DFT results

[rev-vdW-DF2] SnSSe-on-ZrSe2 bilayer, AbC BcA stacked, with the SnSSe layer ordered Se-Sn-S upward, sites lettered from the bottom, anions in capitals, strained to a common lattice (remark: not checked against measurements): VB edge position relative to E_vac on the upper side = -6.144 eV, E_CBM w.r.t. the vacuum above the top surface = -5.863 eV